DFT results

6H-IrSrO3 by r2SCAN -> net moment 0.20 μB/atom